First-principles data

Within DFT-HSE06, Y<sub>4</sub>O<sub>5</sub>S in #164 is found to have a net magnetization of 0.0 μB per atom.
SnAg<sub>2</sub> in #164 was studied in r²SCAN+rVV10, where its net magnetization equals 0.0 μB per atom.
Li2MgGe3 in Cmcm was studied in r²SCAN+rVV10, where its net magnetization equals 0.0 μB per atom.
Within r²SCAN+rVV10, Ti<sub>2</sub>TeO<sub>6</sub> in #5 is found to have a net magnetization of 0.0 μB per atom.
Within DFT-r2SCAN, BeSiS<sub>3</sub> in #20 is found to have a net magnetization of 0.0 μB per atom.
Within r²SCAN+rVV10, Mg<sub>2</sub>La<sub>6</sub>P<sub>3</sub>S<sub>4</sub> in #166 is found to have a net magnetization of 0.0 μB per atom.
Within DFT-r2SCAN, Be<sub>7</sub>Cu<sub>6</sub> in #166 is found to have a net magnetization of 0.0 μB per atom.
La<sub>2</sub>Ca<sub>2</sub>Li<sub>12</sub>Te<sub>3</sub> in #129 was studied in DFT-PBEsol, where its net magnetization equals 0.0 μB per atom.